PBEsol run on YRe4Si2 (space group P42/mnm, #136), r2SCAN structure finished: (ρ₀λ)_a, constant mean free path = 20.1 ×10⁻¹⁶ Ω m², resistivity–mean free path product for transport along c, constant-λ approximation = 10.1 ×10⁻¹⁶ Ω m², ρ_0λ from the directionally averaged conductivity in the constant-mean-free-path approximation = 15.1 ×10⁻¹⁶ Ω m²
PBE0-D3(BJ)/SMD//B3LYP-D4 with 12 explicit outer waters run on reaction [Sn(OH)4(H2O)2] + H4SiO4 ⇌ [Sn(H3SiO4)(OH)3(H2O)2] + H2O in aqueous solution, ligand, in any protonation state: silicate (remark: not checked against measurements, and ωB97M-V/SMD's mean absolute error on binding constants is 1.8 log units) finished: log_10 K (25 °C) = -0.1
PBE0-D3(BJ)//ωB97X-D3(BJ) run on gaseous C2F3Br, name: bromotrifluoroethylene (remark: not checked against measurements) finished: adiabatic EA = 0.66 eV, VDE (anion) = 3.01 eV
RPBE on r2SCAN geometries run on single interstitial Mg atom in a-TaC, relaxed from the largest voids, mean over sites (remark: not checked against measurements; a learned potential made the glass; the glass settled further at some sites) finished: solution energy relative to bulk Mg = -0.49 eV
r2SCAN+rVV10 run on a free-standing (100) film of 5 cation layers cut from brookite (Pbca) TiO2, indexed on a 9.2 × 5.4 × 5.1 Å cell, bare (remark: not checked against measurements) finished: interlayer spacing between cation layers 1 and 2 (numbered from the surface with the higher vacuum level) = 2.204 Å, interlayer spacing between cation layers 2 and 3 (numbered from the surface with the higher vacuum level) = 2.331 Å, interlayer spacing between cation layers 3 and 4 (numbered from the surface with the higher vacuum level) = 2.220 Å, interlayer spacing between cation layers 4 and 5 (numbered from the surface with the higher vacuum level) = 2.277 Å
RPBE//rev-vdW-DF2 run on CH3C adsorbed on Si/Ti-terminated Ti5Si3(0001), 1.44 nm² cell (remark: not checked against measurements; the program warned about an electronic state) finished: average formation energy per adsorbate at a coverage of 0.7 nm⁻², relative to gas-phase CH4 and H2 = 1.53 eV
LAK on r2SCAN geometries run on amorphous In-Ga-Zn oxide (In:Ga:Zn = 1:2:1), In atom (neighbours O at 2.05, 2.07, 2.21 and 2.46 Å; nearest metal Ga at 3.00 Å; 3.46 Å from the defect) with the most spin in its sphere at an O vacancy holding one H (charge 0; as H on metal; the missing O was bonded to 1 In and 2 Ga; nearest metals Ga at 1.9 Å, Ga at 1.9 Å, Zn at 3.0 Å, Ga at 3.1 Å and Ga at 3.2 Å) (remark: not checked against measurements; a learned potential made the glass; the isotropic part lacks core polarization; this form is never the stable one in HSE06) finished: isotropic part of the ¹¹⁵In hyperfine tensor = 5445 MHz, ¹¹⁵In hyperfine coupling tensor principal component (smallest in magnitude) = 5351 MHz, ¹¹⁵In hyperfine coupling tensor principal component (intermediate in magnitude) = 5358 MHz, A_max(¹¹⁵In) (hyperfine principal value of largest magnitude) = 5627 MHz
ωB97M-V//ωB97X-D3(BJ) run on gas-phase dissociation AlF3(thf)⁺ (in loosely held pieces) → AlF3⁺ + THF, thf: tetrahydrofuran (remark: not checked against measurements) finished: reaction energy for dissociation at 0 K = 5.23 eV
rev-vdW-DF2//r2SCAN+rVV10 run on bare (001) surface of monoclinic ZrO2, etch step *Zr + *OH + HF(g) → *Zr-F + H2O(g) (HF turning OH into H2O; once the site has reacted with 1 HF), 1.07 nm² cell (remark: not checked against measurements; the surface is metastable, as it has a lower form) finished: reactant adsorption energy before reaction (negative means binding) = -0.74 eV, overall reaction energy, separated reactants to separated products = 0.72 eV, most favorable ΔE_r among the sites examined, with reactants and products both at infinite separation = -0.16 eV, reaction energy before product desorption, relative to the separated reactants = -0.90 eV
rev-vdW-DF2 run on 3-hexyne adsorbed on Ru(0001), with a quarter layer of O in hcp hollows (2×2), coverage 0.99 per nm², intact finished: minimum C-Ru distance between adsorbate C and surface Ru = 2.07 Å
PBE0-D3(BJ) run on gaseous MgCp(NCO) finished: Mg-C bond distance, center to ligand = 2.290 Å, Mg-N bond distance, center to ligand = 1.881 Å, IAO atomic charge at the Mg centre = 1.73 e, net Bader charge on the Mg center = 1.72 e
transition-state theory on RPBE//r2SCAN+rVV10 run on SiO2(101) surface (α-cristobalite) bearing 4.9 OH/nm² as single silanols, reaction O-Sn(NMe2)3* + O3 → O-Sn(NMe2)2(NMeCH2-OOOH)* (oxidant's insertion; following O-H* + Sn(NMe2)4 → O-Sn(NMe2)3* + HNMe2; the grafted Sn is bonded to one O of the surface), 1.63 nm² cell (remark: not checked against measurements; a higher saddle may lie on the way; a lower path may exist; one determinant describes ozone poorly) finished: base-10 logarithm of the per-site rate (s⁻¹, per free site) of barrier crossing from the gas at 1 Torr and 300 °C = 2.2, base-10 logarithm of the per-site rate (s⁻¹, per free site) of barrier crossing from the gas at 1 Torr and 400 °C = 2.1